Computed values

## Mg5In (space group Cmmm), neutral Mg-on-In antisite, 36-atom cell
LDA results
near-Fermi-level density of states (DOS, window half-width ≈ 0.4 eV): 0.420 states/eV per atom

## strontium palladium germanide Sr2Pd3Ge (space group R-3m, no. 166), neutral Sr vacancy defect (VSr), periodic cell with 24 atoms
optB88-vdW results
near-Fermi-level density of states (DOS, window half-width ≈ 0.4 eV): 0.378 states/eV per atom

## Ba-Mn-Sn compound BaMn2Sn2 (space group I4/mmm, no. 139)
PBEsol results
near-Fermi-level density of states (DOS, window half-width ≈ 0.4 eV): 0.503 states/eV per atom
largest atomic spin magnetic moment: 3.604 Bohr magnetons

## Sc-Zr compound Sc4Zr (space group C2/m, no. 12), Ti substituting for Sc (TiSc), 1 of 24 replaced
PBEsol results
near-Fermi-level density of states (DOS, window half-width ≈ 0.4 eV): 1.488 states/eV per atom

## Al4N3P (space group P3m1, no. 156), Se substituting for P (SeP), 1 of 4 replaced
r2SCAN results
near-Fermi-level density of states (DOS, window half-width ≈ 0.4 eV): 0.090 states/eV per atom

## Pt-Al compound Pt2Al3 (space group P-3m1, no. 164), Ta substituting for Pt (TaPt), 1 of 18 replaced
HSE06 results
near-Fermi-level density of states (DOS, window half-width ≈ 0.4 eV): 0.214 states/eV per atom

## Ta3MoZn8 (space group P3m1), neutral Zn vacancy (site 3 of 4), 36-atom cell
r2SCAN+SOC results
near-Fermi-level density of states (DOS, window half-width ≈ 0.4 eV): 0.437 states/eV per atom

## titanium nitride Ti6N (space group P-31m, no. 162), neutral Ti vacancy defect (VTi), periodic cell with 28 atoms
LDA results
near-Fermi-level density of states (DOS, window half-width ≈ 0.4 eV): 1.093 states/eV per atom

## Ta-Ti-Pt compound Ta2Ti3Pt3 (space group Cmmm, no. 65)
vdW-DF3-opt2 results
near-Fermi-level density of states (DOS, window half-width ≈ 0.4 eV): 1.029 states/eV per atom

## full-Heusler FeCo2Ga, Sc substituting for Fe (ScFe), 1 of 8 replaced
optPBE-vdW results
near-Fermi-level density of states (DOS, window half-width ≈ 0.4 eV): 0.487 states/eV per atom
spin polarisation near the Fermi level: -2.60 %
total spin moment ms of the cell: 35.02 Bohr magnetons
largest atomic spin magnetic moment: 2.741 Bohr magnetons

## lanthanum palladium silver antimonide La2Pd4AgSb3 (space group P-4m2, no. 115)
HSE06 results
near-Fermi-level density of states (DOS, window half-width ≈ 0.4 eV): 0.301 states/eV per atom

## CuFe2Ge2 (space group Pmma), neutral Cu vacancy, 30-atom cell
r2SCAN results
near-Fermi-level density of states (DOS, window half-width ≈ 0.4 eV): 0.520 states/eV per atom
spin polarisation near the Fermi level: -29.66 %
total spin moment ms of the cell: 27.25 Bohr magnetons
largest atomic spin magnetic moment: 2.488 Bohr magnetons